Calculated properties

Crystal; Symmetry; Case; Theory; Remark; Result
CuAu-ordered GaAlAs2; P-4m2; Cr on Al's site, an ordered alloy; hybrid DFT (HSE06); this method missed its lab check on levels; "zero-phonon line for electron capture in charge state 0 1.02 eV; Franck–Condon shift for electron capture at charge 0 0.18 eV; mean phonon energy of the q → q − 1 electron-capture transition with q = 0 24 meV; lower-bound estimate of the Huang–Rhys parameter S for electron trapping in charge state 0 7.5; classical barrier for nonradiative electron capture in the 0 charge state 0.98 eV; vertical emission energy for radiative electron capture by the 0 state 0.84 eV"
4H-silicon carbide; P63mc; silver in an interstitial position (Ag_i); r2SCAN with HSE06 band edges; a lower state may be missing; "zero-phonon line for electron capture in charge state +2 2.56 eV; Franck–Condon shift for electron capture at charge +2 0.48 eV; mean phonon energy of the q → q − 1 electron-capture transition with q = +2 58 meV; lower-bound estimate of the Huang–Rhys parameter S for electron trapping in charge state +2 8.3; classical barrier for nonradiative electron capture in the +2 charge state 2.23 eV; emission linewidth at room temperature for electron capture by the +2 charge state 0.44 eV"
cubic yttrium oxide; -; palladium substituting for yttrium (Pd_Y), 8a site, CN = 6 (O), d_avg = 2.28 Å; DD-RSH-CAM; a charge may not be stable; "zero-phonon line for electron capture in charge state 0 4.14 eV; Franck–Condon shift for electron capture at charge 0 1.73 eV; mean phonon energy of the q → q − 1 electron-capture transition with q = 0 64 meV; lower-bound estimate of the Huang–Rhys parameter S for electron trapping in charge state 0 27.0; classical barrier for nonradiative electron capture in the 0 charge state 0.85 eV; vertical emission energy for radiative electron capture by the 0 state 2.42 eV"
wurtzite beryllium oxide; -; ruthenium in an interstitial position (Ru_i); hybrid DFT (HSE06); "a lower state may be missing; this method missed its lab check on levels"; "zero-phonon line (ZPL) for hole capture at q = +1 5.22 eV; relaxation energy E_rel (hole capture, initial charge +1) 1.73 eV; mean phonon energy ħω for hole capture at q = +1 95 meV; lower bound on the Huang–Rhys factor S for hole capture in charge state +1 18.3; classical nonradiative hole-trapping barrier (defect charge +1 before capture) 1.76 eV; peak photon energy emitted if hole capture by the +1 charge state is radiative 3.49 eV"
cubic boron arsenide; -; lanthanum substituting for boron (La_B); r2SCAN with HSE06 band edges; not converged with the cell's size; "zero-phonon line for electron capture in charge state +1 1.40 eV; Franck–Condon shift for electron capture at charge +1 0.15 eV; mean phonon energy of the q → q − 1 electron-capture transition with q = +1 36 meV; lower-bound estimate of the Huang–Rhys parameter S for electron trapping in charge state +1 4.3; classical barrier for nonradiative electron capture in the +1 charge state 2.54 eV; emission linewidth at room temperature for electron capture by the +1 charge state 0.22 eV"
α-quartz silica; P3221; nitrogen in an interstitial position (N_i); r2SCAN with HSE06 band edges; a lower state may be missing; "zero-phonon line (ZPL) for hole capture at q = -1 4.73 eV; relaxation energy E_rel (hole capture, initial charge -1) 2.19 eV; mean phonon energy ħω for hole capture at q = -1 73 meV; classical nonradiative hole-trapping barrier (defect charge -1 before capture) 0.73 eV; FWHM at room temperature of the luminescence from hole capture by a centre of charge -1 1.00 eV"
zircon-type hafnium silicate; -; phosphorus substituting for oxygen (P_O); r2SCAN with HSE06 band edges; this method missed its lab check on levels; "zero-phonon line (ZPL) for hole capture at q = -1 4.08 eV; relaxation energy E_rel (hole capture, initial charge -1) 0.91 eV; mean phonon energy ħω for hole capture at q = -1 70 meV; classical nonradiative hole-trapping barrier (defect charge -1 before capture) 2.76 eV; FWHM at room temperature of the luminescence from hole capture by a centre of charge -1 0.64 eV"
hexagonal boron nitride; -; yttrium substituting for boron (Y_B); hybrid DFT (HSE06); -; "zero-phonon line for electron capture in charge state +1 4.87 eV; Franck–Condon shift for electron capture at charge +1 0.71 eV; mean phonon energy of the q → q − 1 electron-capture transition with q = +1 111 meV; lower-bound estimate of the Huang–Rhys parameter S for electron trapping in charge state +1 6.4; classical barrier for nonradiative electron capture in the +1 charge state 6.12 eV; vertical emission energy for radiative electron capture by the +1 state 4.16 eV"
2H-MoSe2; P63/mmc; B on Se's site; r2SCAN+rVV10 with HSE06 band edges; -; "zero-phonon line for electron capture in charge state 0 1.10 eV; Franck–Condon shift for electron capture at charge 0 0.09 eV; mean phonon energy of the q → q − 1 electron-capture transition with q = 0 49 meV; lower-bound estimate of the Huang–Rhys parameter S for electron trapping in charge state 0 1.9; classical barrier for nonradiative electron capture in the 0 charge state 2.66 eV; emission linewidth at room temperature for electron capture by the 0 charge state 0.19 eV"
ferroelectric lithium niobate; R3c; nitrogen substituting for oxygen (N_O); r2SCAN with HSE06 band edges; this method missed its lab check on levels; "zero-phonon line for electron capture in charge state 0 3.02 eV; Franck–Condon shift for electron capture at charge 0 1.20 eV; mean phonon energy of the q → q − 1 electron-capture transition with q = 0 64 meV; lower-bound estimate of the Huang–Rhys parameter S for electron trapping in charge state 0 18.9; classical barrier for nonradiative electron capture in the 0 charge state 0.68 eV; emission linewidth at room temperature for electron capture by the 0 charge state 0.71 eV"
alpha-aluminum fluoride; R-3c; zinc in an interstitial position (Zn_i); r2SCAN with HSE06 band edges; "a lower state may be missing; an unsure finite-size correction"; "zero-phonon line (ZPL) for hole capture at q = +1 6.38 eV; relaxation energy E_rel (hole capture, initial charge +1) 2.00 eV; mean phonon energy ħω for hole capture at q = +1 59 meV; lower bound on the Huang–Rhys factor S for hole capture in charge state +1 34.1; classical nonradiative hole-trapping barrier (defect charge +1 before capture) 2.40 eV; FWHM at room temperature of the luminescence from hole capture by a centre of charge +1 0.89 eV"
B3 aluminum phosphide; -; arsenic substituting for aluminum (As_Al); r2SCAN with HSE06 band edges; -; "zero-phonon line for electron capture in charge state +2 1.40 eV; Franck–Condon shift for electron capture at charge +2 0.27 eV; mean phonon energy of the q → q − 1 electron-capture transition with q = +2 43 meV; lower-bound estimate of the Huang–Rhys parameter S for electron trapping in charge state +2 6.3; classical barrier for nonradiative electron capture in the +2 charge state 1.20 eV; emission linewidth at room temperature for electron capture by the +2 charge state 0.31 eV"